r²SCAN predicts that boron replacing silicon at the carbon core of the Lomer edge dislocation in SiC (carborundum) (space group F-43m) (Burgers vector 1/2⟨110⟩, line along ⟨110⟩, glide plane (001), core structure: 5/7 ring, one defect per 12.3 Å of line) (remark: not checked against measurements; the crystal between the cell's cores is strongly sheared) has a charge transition level ε(+1/0) at the dislocation core, relative to the bulk VBM of 0.56 eV, a charge transition level ε(0/-1) at the dislocation core, relative to the bulk VBM of 0.88 eV, a +1/0 charge-state transition energy in the bulk crystal, away from the dislocation, referenced to the bulk valence band edge of 0.01 eV and a 0/-1 charge-state transition energy in the bulk crystal, away from the dislocation, referenced to the bulk valence band edge of 0.13 eV. harmonic transition-state theory on RPBE//rev-vdW-DF2 gives the reaction Rh(EtCp)(chd)* → Rh(EtCp)* + chd* on Rh(111) precovered with 10.2 H per nm² (1.57 nm² cell, chd: 1,3-cyclohexadiene) (remark: DFT didn't follow the whole path; may be too fast, as any rise to the separated fragments isn't counted; the reactant is unbound in this method, so this means little) a lg(k_fwd/s⁻¹) at 200 °C of -27.3, a lg(k_fwd/s⁻¹) at 300 °C of -20.8 and a lg(k_fwd/s⁻¹) at 400 °C of -16.1.